Simulation summary

ZnEt2 adsorbed on amorphous SiO2 with 2.1 OSiMe3 and 2.1 OH per nm² (molecularly adsorbed at 0.69 per nm²) was studied in r²SCAN+rVV10 (remark: not checked against measurements; one small patch, and a learned potential made the glass; the surface is metastable, as it has a lower form), where its E_slab+ads − E_slab − E_ads,free equals -0.84 eV.
Within r²SCAN+rVV10, MeOH adsorbed on Si(100)-(2×1), with one H on each dimer atom (molecularly adsorbed at 0.85 per nm²) (remark: not checked against measurements) is found to have an E_slab+ads − E_slab − E_ads,free of -0.29 eV.